Calculated properties

According to SevenNet-0 (machine-learned potential), BaNi2Sb2 [I4/mmm] has a volume of 24 Å³/atom.